1. amorphous InGaZnO4 of low density (5.53 g/cm³), O atom (bonded to 1 In and 2 Zn at 1.87 to 2.07 Å), defect-free, quenched sample 8: r2SCAN (remark: such values missed their lab check; a learned potential made the glass) quadrupole coupling C_Q of ¹⁷O 3.36 MHz, field-gradient asymmetry η 0.57
2. amorphous Ga-Zn oxide (Ga:Zn = 1:5), O atom (bonded to 4 Zn; to 5 Zn without the defect; 2.97 Å from the defect) at an O vacancy (charge 0; the missing O was bonded to 4 Zn; nearest metals Zn at 1.5 Å, Zn at 1.7 Å, Zn at 2.0 Å, Zn at 2.1 Å and Zn at 2.8 Å): HSE06 on r2SCAN geometries (remark: such values missed their lab check; a learned potential made the glass) quadrupole coupling C_Q of ¹⁷O -2.49 MHz
3. a-In–Ga–Zn–O with cation ratio In:Ga:Zn = 1:1:2, O atom (bonded to 2 In and 2 Zn; 2.92 Å from the defect) at interstitial H (charge -1; as a hydroxyl; nearest metals Zn at 2.4 Å, Zn at 2.4 Å, Zn at 2.5 Å, Ga at 2.8 Å and In at 3.0 Å): LAK on r2SCAN geometries (remark: such values missed their lab check; a learned potential made the glass; it may ionize in a larger cell; metals trap two of the electrons, and in HSE06 such forms are almost never as stable as charge +1) quadrupole coupling C_Q of ¹⁷O 2.69 MHz
4. a-In–Ga–Zn–O with cation ratio In:Ga:Zn = 3:1:2, O atom (bonded to 1 In and 2 Ga; 2.87 Å from the defect) at an O vacancy holding two H (charge 0; as two H on metals; the missing O was bonded to 2 In, 1 Ga and 1 Zn; nearest metals In at 2.1 Å, In at 2.1 Å, Ga at 2.3 Å, Zn at 2.8 Å and Ga at 3.3 Å): HSE06 on r2SCAN geometries (remark: such values missed their lab check; a learned potential made the glass; includes a lasting rearrangement of the glass) quadrupole coupling C_Q of ¹⁷O 4.83 MHz